Simulation summary

Q: What does PBEsol0 give for orthorhombic NH4At [Imm2] (+2% biaxial strain in the (001) plane)?
A: The computed direct band gap is 4.370 eV.